compound, space group, system, theory, remark, result
Al3Ru2, "I4/mmm, #139", "scandium diffusion via vacancies, substitutional on the Ru site, paired with a Ru vacancy, chemical potentials limited by the elemental phases or spontaneous vacancy formation, competing compounds neglected", optB86b-vdW on r²SCAN geometries, the same calculation in r2SCAN missed its lab check; a structure wasn't relaxed in its final electronic state; an upper bound; diffusion in real samples may be far faster, "E_a for diffusion, equilibrium c_v, Ru-rich 4.99 eV; E_a for diffusion, equilibrium c_v, Al-rich 3.31 eV"
TaN (tantalum(III) nitride), "P-6m2, #187", "lithium diffusion via vacancies, substitutional on the Ta site, paired with a Ta vacancy, chemical potentials limited by the elemental phases or spontaneous vacancy formation, competing compounds neglected", r2SCAN, this method missed its lab check; a structure wasn't relaxed in its final electronic state; diffusion in real samples may be far faster, "E_a for diffusion, equilibrium c_v, Ta-rich 5.66 eV; E_a for diffusion, equilibrium c_v, N-rich 3.01 eV"
MoC, P-6m2, "Pd migration by the vacancy mechanism, on Mo's site, paired with a vacancy of Mo, rich limits set by the pure elements or spontaneous vacancies, ignoring other compounds", RPBE on r²SCAN geometries, the same calculation in r2SCAN missed its lab check; diffusion in real samples may be far faster, "E_a for diffusion, equilibrium c_v, Mo-rich 7.98 eV; E_a for diffusion, equilibrium c_v, C-rich 7.62 eV"
RuAl, Pm-3m, "Cr migration by the vacancy mechanism, on Al's site, paired with a vacancy of Al, rich limits set by the pure elements or spontaneous vacancies, ignoring other compounds", optB86b-vdW on r²SCAN geometries, the same calculation in r2SCAN missed its lab check; the vacancy wasn't relaxed in its final electronic state; diffusion in real samples may be far faster, "E_a for diffusion, equilibrium c_v, Ru-rich 5.80 eV; E_a for diffusion, equilibrium c_v, Al-rich 7.05 eV"